First-principles data

When tetragonal rhodium oxide (RhO$_2$) [No. 136] is calculated with r2SCAN (remark: the magnetic order is undecided), the net magnetic moment is 0.2 μB/atom.